DFT results

Crystal	Space group	Case	measured	Theory	Result
rhombohedral Ag4S3	R-3m, rhombohedral	-	-	PET-OMat-S (machine-learned potential)	lowest optical phonon at the zone centre (negative if imaginary) -92.11 cm⁻¹
cubic Cs2PdI6	Fm-3m, cubic	ε_[110] = +2%, uniaxial	-	MACE-MPA-0 (machine-learned potential)	lowest optical phonon at the zone centre (negative if imaginary) 19.46 cm⁻¹
gamma-titanium aluminide	P4/mmm, tetragonal	-	-	MACE-MPA-0 (machine-learned potential)	lowest optical phonon at the zone centre (negative if imaginary) 227.3 cm⁻¹
tetragonal KLaHf2S6	P4/mmm, tetragonal	-	-	r2SCAN meta-GGA	lowest optical phonon at the zone centre (negative if imaginary) -94.48 cm⁻¹
tetragonal Zr2HfCN2	I4/mmm, tetragonal	-	-	PET-OMat-S (machine-learned potential)	lowest optical phonon at the zone centre (negative if imaginary) 151.8 cm⁻¹
Hf2S3Se	-	sheet, +3% uniaxial strain in its plane, at right angles to a shortest lattice vector	-	r2SCAN meta-GGA	lowest optical phonon at the zone centre (negative if imaginary) 53.20 cm⁻¹
SnGe3	P-3m1	+1.6% biaxial strain in the (0001) plane, other dimensions held	-	PET-OMat-S (machine-learned potential)	lowest optical phonon at the zone centre (negative if imaginary) 30.22 cm⁻¹
wurtzite AlSb	P63mc	+1.2% biaxial strain in the (0001) plane	-	DFT (PBE)	lowest optical phonon at the zone centre (negative if imaginary) 47.66 cm⁻¹
wurtzite magnesium selenide	-	-	MgSe (rock-salt, Fm-3m): electronic permittivity 5.95	DFT (PBE)	lowest optical phonon at the zone centre (negative if imaginary) 57.32 cm⁻¹; mean electronic relative permittivity 4.635
cubic CuNi3	Pm-3m, cubic	under 6 GPa pressure	-	MACE-MPA-0 (machine-learned potential)	lowest optical phonon at the zone centre (negative if imaginary) 189.1 cm⁻¹
orthorhombic ScCrH2	Pmmm, orthorhombic	ε_[001] = -1%, uniaxial	-	MACE-MPA-0 (machine-learned potential)	lowest optical phonon at the zone centre (negative if imaginary) 138.6 cm⁻¹
tetragonal B2PN	P-4m2, tetragonal	-	-	DFT (PBE)	lowest optical phonon at the zone centre (negative if imaginary) 411.3 cm⁻¹
trigonal BaCd2Sb2	P-3m1, trigonal	keeping the BaCd2As2 lattice	-	PET-OMAD-S (machine-learned potential)	lowest optical phonon at the zone centre (negative if imaginary) 50.21 cm⁻¹
tetragonal Hf2Rh	I4/mcm, tetragonal	-	-	DFT (PBEsol)	lowest optical phonon at the zone centre (negative if imaginary) 72.53 cm⁻¹
trigonal potassium hexafluoroiridate(IV)	P-3m1, trigonal	-	-	MACE-MPA-0 (machine-learned potential)	lowest optical phonon at the zone centre (negative if imaginary) -31.27 cm⁻¹
monoclinic ordered Ga0.25Al0.75As	Cm, monoclinic	sheared by +1.5% between the [001] and [010] axes	-	DFT-LDA	lowest optical phonon at the zone centre (negative if imaginary) 62.57 cm⁻¹
orthorhombic ordered Mg0.5Zn0.5O	Pmc2_1, orthorhombic	-	-	DFT (PBEsol)	lowest optical phonon at the zone centre (negative if imaginary) 97.94 cm⁻¹
rhombohedral HgZnSeTe	R3m, rhombohedral	(10-10) plane strained biaxially by -3%, remaining dimensions unchanged	-	DFT-LDA	lowest optical phonon at the zone centre (negative if imaginary) 11.67 cm⁻¹
1T-SnSe2	P-3m1	+2% biaxial strain in the (0001) plane, other dimensions held	-	PBE+D3(BJ)	lowest optical phonon at the zone centre (negative if imaginary) 121.9 cm⁻¹
hexagonal silicon pyrophosphate	P6_3/m, hexagonal	(0001) plane strained biaxially by +3%, remaining dimensions unchanged	-	DFT (PBEsol)	lowest optical phonon at the zone centre (negative if imaginary) 79.32 cm⁻¹
NiSi	Pmmn	+2.4% biaxial strain in the (100) plane	-	DFT-LDA	lowest optical phonon at the zone centre (negative if imaginary) 168.6 cm⁻¹
rhombohedral Ag3BiSe3	R3c, rhombohedral	-	-	PET-OMat-S+D3(BJ) (machine-learned potential)	lowest optical phonon at the zone centre (negative if imaginary) 16.79 cm⁻¹
tetragonal TiAg	P4/nmm, tetragonal	keeping the TiCu lattice	-	DFT (PBEsol)	lowest optical phonon at the zone centre (negative if imaginary) 192.5 cm⁻¹
rock-salt lithium chloride	Fm-3m, cubic	+2% (001) biaxial strain	-	PBE+D4	lowest optical phonon at the zone centre (negative if imaginary) 146.6 cm⁻¹